At the HSE06 hybrid DFT level, a neutral In interstitial in CoNi2InSb (space group P-6m2) (30-atom cell, from the pure elements) (remark: doubtful: it includes the strain energy of another functional's geometry) shows a defect formation energy of -0.23 eV. At the PET-OMat-S (machine-learned potential) level, yttrium substituting for molybdenum in A15 Mo3Ge (space group Pm-3n) (sublattice concentration 1/24) shows a substitution energy of 1.27 eV. At the HSE06 hybrid DFT level, ScAg3As2O7N (space group Cm) (dopants far apart) shows a net spin moment of the cell of 2 μB and a largest spin moment on one atom of 0.652 μB. At the DFT (PBEsol) level, a neutral N vacancy (site 3 of 3) in In3Al2N5 (space group R-3m) (40-atom cell, from the pure elements) shows a defect formation energy of 2.55 eV. At the HSE06 hybrid DFT level, bismuth substituting for tellurium (site 1 of 2) in Ge6S3SeTe2 (space group P1) (sublattice concentration 1/4) (remark: doubtful: it includes the strain energy of another functional's geometry) shows a substitution energy of 0.89 eV. At the r2SCAN meta-GGA level, a Hf4CuZn3(110) slab (space group P4/mmm) (film thickness 11.4 Å) shows a work function of 4.29 eV. According to DFT (PBEsol), RuIrCuAl (space group P4mm) has an elastic Debye temperature of 404.6 K. At the SevenNet-0 (machine-learned potential) level, Cd2ZnHg5S2Te6 (space group Cm) shows an energy of formation of -0.30 eV per atom. According to r2SCAN meta-GGA, Ti5CuNi2 (space group I4/mmm) has a bulk modulus of 144 GPa. According to DFT (PBEsol), a neutral iron monovacancy in SrFeO2Cl (space group C2/m) (30-atom simulation cell, with respect to the elemental phases) (remark: not the ground state) has a defect formation energy of 1.68 eV. According to DFT (PBEsol), neutral antisite palladium on the silicon sublattice in Mg2Pd3Si (space group R-3m) (cell size N_atoms = 24) has a density of states within about 0.4 eV of the Fermi level of 0.356 states/eV per atom. At the DFT-LDA level, gold substituting for gallium in chalcopyrite copper thiogallate (dopant: Au, 12.5%) shows a largest spin moment on one atom of 0.000 μB. At the PBEsol+D3 level, InGa2P2Sb (space group Cm) (remark: doubtful: it includes the strain energy of another functional's geometry) shows an energy of formation of -0.23 eV per atom. At the DFT-LDA level, ScCo2In (space group P4/mmm) shows a density of states within about 0.4 eV of the Fermi level of 0.555 states/eV per atom. According to DFT (PBEsol), a neutral magnesium monovacancy (site 2 of 2) in Mg3Hf2TaN6 (space group C2/m) (cell size N_atoms = 36) has a density of states within about 0.4 eV of the Fermi level of 0.095 states/eV per atom. According to PET-MAD-S 1.6 (machine-learned potential), Fr2Pd3Te4 (space group Fmmm) (remark: without LO-TO splitting) has a top optical phonon of 198 cm⁻¹. According to PET-MAD-S 1.6 (machine-learned potential), IrAlF6 (space group R-3) has an elastic constant C44 of 75.12 GPa, a Poisson's ratio (Hill average) of 0.169, a longitudinal speed of sound in a polycrystal of 4.235 km/s, a transverse speed of sound in a polycrystal of 2.673 km/s and an elastic Debye temperature of 390.6 K. At the r2SCAN meta-GGA level, the (11-20) surface of PdAg (space group P-6m2) (8.4 Å film) shows a surface energy of 1.45 J/m². According to r2SCAN meta-GGA, CsRbCdSnTe4 (space group I222) has a theoretical band gap of 1.19 eV. At the r²SCAN+SOC level, a MgZr3Pt2PdAl2(010) slab (space group Amm2) (film thickness 6.2 Å) (remark: doubtful) shows a density of states within about 0.2 eV of the Fermi level of 0.936 states/eV per atom. At the r²SCAN+D3(BJ)-ATM level, phosphorus substituting for selenium (site 3 of 4) in In8Te3Se4S (space group P3m1) (sublattice concentration 1/12) (remark: doubtful: it includes the strain energy of another functional's geometry) shows a substitution energy of 1.77 eV. According to DFT-LDA, a neutral S vacancy (site 4 of 4) in ZrW2MoS8 (space group Cm) (24-atom cell) (remark: doubtful: the average over energy may be far from the value at the Fermi level itself, and can even change the other way) has a density of states within about 0.4 eV of the Fermi level of 0.276 states/eV per atom. According to HSE06 hybrid DFT, Sr4Bi2O (space group I4/mmm) has a theoretical band gap of 1.45 eV. At the MACE-MPA-0 (machine-learned potential) level, the (100) surface of V9Ir (space group C2/m) (12.0 Å film) shows a surface energy of 3.06 J/m². At the r²SCAN+SOC level, a neutral carbon monovacancy (site 4 of 6) in TiHf4NbC6 (space group P3m1) (48-atom simulation cell, with respect to the elemental phases) (remark: doubtful: it includes the strain energy of another functional's geometry) shows a defect formation energy of 1.35 eV. According to r2SCAN meta-GGA, a MoCoGe(001) slab (space group Pnma) (film thickness 6.9 Å) has a work function of 4.40 eV. According to DFT (PBEsol), a NaAlSe2(100) slab (space group I4/mcm) (film thickness 11.3 Å) has a theoretical band gap of 2.40 eV. At the r2SCAN meta-GGA level, the (001) surface of Ta6Cr5Mn (space group Immm) (6.5 Å film) shows a work function of 4.65 eV. According to HSE06 hybrid DFT, hafnium substituting for scandium (next to 5 Br and 1 Co) in Sc7CoBr12 (space group R-3) (dopant: Hf, 7.14%) (remark: doubtful) has a theoretical widest gap near the Fermi level of 0.747 eV. At the DFT (PBEsol) level, a VWFe2(110) slab (space group P4/mmm) (film thickness 5.8 Å) shows a spin polarisation near the Fermi level of -16.34 %. At the HSE12s level, the (110) surface of ZrPd4Zn5 (space group P4/mmm) (6.5 Å film) (remark: doubtful) shows a density of states within about 0.2 eV of the Fermi level of 0.299 states/eV per atom. According to DFT-LDA, a (001) surface slab of Ca4Sn2N (around 7 Å in thickness, indices relative to the ordered structure's axes, outermost Ca exchanged for Cd) has a density of states within about 0.2 eV of the Fermi level of 0.372 states/eV per atom.